At the RPBE ΔSCF on r2SCAN+rVV10 geometries level, a Ge atom (in GeH3; bonded to 3 H, and to 3 Co of the surface) of the adsorbed product of the step GeH4 → GeH3* + H* on bare Co(0001) (coverage 1.19 per nm²) (remark: not checked against measurements; a 3p hole stands in for the 3d one; the product may have lower forms) shows a core-level Ge 3d5/2 binding-energy shift (relative to Ge bonded to 4 H in gaseous GeH4, after adding the adsorbate-free surface's work function) of -2.80 eV.